Calculated properties

Crystal	Space group	Case	Functional	Voronoi spin population of the atom [electrons]
quartz (silica)	P3_221, No. 154	complex formed by a hafnium dopant on a silicon site and a hafnium dopant on a silicon site, charge -1, spin 1/2, about C1 symmetry, nucleus: Hf with 4 O at 1.95 to 1.98 Å, part of the defect and with the most spin	PBEsol on HSE06 geometries	0.364